DFT results

When Ti10CdIn in C2/m, monoclinic (uniaxial ε_[100] = -3%, ε_⊥ = 0) is calculated with HSE12, the DOS within ~0.4 eV of E_F is 0.627 states/eV per atom.